{"compound": "monoclinic Sc2HfN3", "space_group": "No. 12", "system": "(131) face", "method": "DFT (r2SCAN)", "electron work function [eV]": 1.99}
{"compound": "tetragonal ThIr2Si2", "space_group": "No. 129", "system": "(100) face", "method": "DFT (r2SCAN)", "electron work function [eV]": 4.23}
{"compound": "tetragonal ThMo2Si2C", "space_group": "No. 123", "system": "(102) face", "method": "DFT (r2SCAN)", "electron work function [eV]": 3.95}
{"compound": "rhombohedral La2InTe", "space_group": "No. 166", "system": "(10-11) face", "method": "DFT (r2SCAN)", "electron work function [eV]": 2.64}